Computed values

| formula | symmetry | method | result |
|---|---|---|---|
| rhombohedral Ti$_{3}$WC$_{4}$ | No. 166 | r²SCAN | interband ε$_{2}$ at 3 eV 19; interband ε$_{2}$ at 5 eV 11 |
| CrNiIr6 | P4/mmm | r²SCAN | interband ε$_{2}$ at 3 eV 22; interband ε$_{2}$ at 5 eV 7.4 |
| hexagonal TiReSi | No. 189 | r²SCAN | interband ε$_{2}$ at 3 eV 24; interband ε$_{2}$ at 5 eV 10 |
| trigonal Y$_{2}$Cu$_{6}$Zn | No. 164 | r²SCAN | interband ε$_{2}$ at 3 eV 7.7; interband ε$_{2}$ at 5 eV 6.1 |
| Mg2Ni2Zn | P4/mbm | r²SCAN | interband ε$_{2}$ at 3 eV 17; interband ε$_{2}$ at 5 eV 3.8 |
| hexagonal V$_{4}$ZnC$_{3}$ | No. 194 | r²SCAN | interband ε$_{2}$ at 3 eV 17; interband ε$_{2}$ at 5 eV 11 |
| Mg2RhSn2 | C2/m | r²SCAN | interband ε$_{2}$ at 3 eV 13; interband ε$_{2}$ at 5 eV 6.8 |
| LaRu3Si7 | R-3c | r²SCAN | interband ε$_{2}$ at 3 eV 18; interband ε$_{2}$ at 5 eV 18 |
| orthorhombic La$_{5}$CoAl$_{2}$ | No. 55 | r²SCAN | interband ε$_{2}$ at 3 eV 9.7; interband ε$_{2}$ at 5 eV 5.1 |
| tetragonal YAu$_{2}$Al$_{2}$ | No. 129 | r²SCAN | interband ε$_{2}$ at 3 eV 9.3; interband ε$_{2}$ at 5 eV 7.2 |
| orthorhombic Pt$_{3}$Zn$_{2}$Al | No. 65 | r²SCAN | interband ε$_{2}$ at 0.5 eV 15; interband ε$_{2}$ at 0.75 eV 11; interband ε$_{2}$ at 1 eV 13; interband ε$_{2}$ at 1.25 eV 14; interband ε$_{2}$ at 1.5 eV 13; interband ε$_{2}$ at 2 eV 10 |
| orthorhombic Y$_{12}$Pd$_{5}$In | No. 71 | r²SCAN | interband ε$_{2}$ at 0.5 eV 55; interband ε$_{2}$ at 0.75 eV 46; interband ε$_{2}$ at 1 eV 43; interband ε$_{2}$ at 1.25 eV 32; interband ε$_{2}$ at 1.5 eV 25; interband ε$_{2}$ at 2 eV 17 |
| monoclinic Ni$_{3}$Cu$_{4}$Zn$_{2}$ | No. 12 | r²SCAN | interband ε$_{2}$ at 3 eV 10; interband ε$_{2}$ at 5 eV 7.5 |
| Mg14ZnSi | Amm2 | r²SCAN | interband ε$_{2}$ at 0.5 eV 171; interband ε$_{2}$ at 0.75 eV 125; interband ε$_{2}$ at 1 eV 83; interband ε$_{2}$ at 1.25 eV 52; interband ε$_{2}$ at 1.5 eV 31; interband ε$_{2}$ at 2 eV 15 |
| orthorhombic Sc$_{4}$BiP$_{2}$ | No. 63 | r²SCAN | interband ε$_{2}$ at 3 eV 13; interband ε$_{2}$ at 5 eV 8.4 |
| HfAs2 | Pnma | r²SCAN | interband ε$_{2}$ at 3 eV 23; interband ε$_{2}$ at 5 eV 16 |
| MnCoPt2 | P4/mmm | r²SCAN | interband ε$_{2}$ at 3 eV 17; interband ε$_{2}$ at 5 eV 6.4 |
| orthorhombic Mg$_{5}$Au$_{6}$Ge | No. 65 | r²SCAN | interband ε$_{2}$ at 3 eV 6.5; interband ε$_{2}$ at 5 eV 3.1 |
| TaPd6Cu | P4/mmm | r²SCAN | interband ε$_{2}$ at 0.5 eV 36; interband ε$_{2}$ at 0.75 eV 37; interband ε$_{2}$ at 1 eV 29; interband ε$_{2}$ at 1.25 eV 23; interband ε$_{2}$ at 1.5 eV 33; interband ε$_{2}$ at 2 eV 35 |
| rhombohedral Fe$_{12}$As$_{5}$ | No. 155 | r²SCAN | interband ε$_{2}$ at 3 eV 14; interband ε$_{2}$ at 5 eV 9.1 |
| orthorhombic CaAu$_{10}$Al$_{2}$ | No. 69 | r²SCAN | interband ε$_{2}$ at 3 eV 6.5; interband ε$_{2}$ at 5 eV 5.1 |
| cubic perovskite lead manganite | - | r2SCAN+U | interband ε$_{2}$ at 0.5 eV 20; interband ε$_{2}$ at 0.75 eV 9.9; interband ε$_{2}$ at 1 eV 6.6; interband ε$_{2}$ at 1.25 eV 9.8; interband ε$_{2}$ at 1.5 eV 3.7; interband ε$_{2}$ at 2 eV 2.6 |
| BaMgInAl2 | Imm2 | r²SCAN | interband ε$_{2}$ at 3 eV 16; interband ε$_{2}$ at 5 eV 3.9 |
| orthorhombic LaYPd$_{2}$In$_{4}$ | No. 38 | r²SCAN | interband ε$_{2}$ at 0.5 eV 51; interband ε$_{2}$ at 0.75 eV 45; interband ε$_{2}$ at 1 eV 25; interband ε$_{2}$ at 1.25 eV 23; interband ε$_{2}$ at 1.5 eV 25; interband ε$_{2}$ at 2 eV 21 |